Simulation summary

At the rev-vdW-DF2//r2SCAN+rVV10 level, the etch step (*O)3SiF + HBr(g) → (*O)2SiBrF + *OH (HBr breaking the Si-O back bond) on single-silanol-terminated (101) surface of α-cristobalite SiO2 with a hydroxyl density of 4.9 nm⁻² (1.63 nm² slab model) (remark: r2SCAN+rVV10 missed its lab check on barriers) shows a ΔE‡ relative to the adsorbed reactants of 1.29 eV, an ETS (relative to separated reactants) of 1.00 eV and an energy barrier for the reverse reaction of 0.14 eV.
According to optB88-vdW//r2SCAN+rVV10, the reaction Si-H* + SnCl4 → Si-Cl* + SnHCl3 on Si(100)-(2×1):H with one H per dimer atom (slab cell with a surface area of 1.18 nm²) (remark: r2SCAN+rVV10 missed its lab check on barriers) has a transition-state energy relative to the adsorbed state of 0.92 eV and an apparent activation energy relative to the separated reactants of 0.41 eV.
According to optB88-vdW//r2SCAN+rVV10, the reaction OH* + pyrrole → NC4H4* + H2O on amorphous HfO2 with 6.7 OH per nm² (1.19 nm² cell) (remark: r2SCAN+rVV10 missed its lab check on barriers; an approximate top, which may be no true saddle; one patch of a glass that a learned potential made) has a transition-state energy relative to the adsorbed state of 0.59 eV and an apparent activation energy relative to the separated reactants of -0.30 eV.
At the r2SCAN+rVV10 level, the reaction N-H* + MoF6 → N-MoF5* + HF on amorphous Si3N4 with 4.3 NH2 and 4.3 NH per nm² (1.16 nm² cell) (remark: this method missed its lab check on barriers; a lower path may exist; its edge-sharing tetrahedra may be unusually reactive; one patch of a glass that a learned potential made; the slab has a lower form) shows a transition-state energy relative to the adsorbed state of 0.59 eV and an apparent activation energy relative to the separated reactants of -0.64 eV.
According to ωB97M-V//r2SCAN+rVV10, the reaction GeCl2(g) + Cl* → GeCl3* (insertion in a surface bond) at a surface Ge atom next to Ge on Cl/Si(001)-(2×1) (lateral cell area of 2.36 nm²) (remark: not checked against measurements) has a forward reaction barrier from the adsorbed state of 0.84 eV, a TS energy vs. separated reactants of 0.44 eV, an activation energy for the back reaction of 1.11 eV and an overall activation energy, largest rise from any state to a later one of 0.84 eV.